Simulation summary

Calculations on C₁₂H₄I₄O₂S₄ in P1̄, triclinic ((100) plane strained biaxially by -1%) with HSE06 yield a calculated VBM–CBM gap of 0.00 eV.
With r2SCAN+D3(BJ), we obtain for SbNO2F6 in Cmmm (at 8 GPa) a lowest photon energy hν with α ≥ 10 μm⁻¹ of 5.036 eV, a spectral reflectance at 589 nm of 6.013 %, a real refractive index (589 nm) of 1.650, an imaginary part of the refractive index at 589 nm of 0.000, a real refractive index (193 nm) of 1.703 and an imaginary part of the refractive index at 193 nm of 0.227.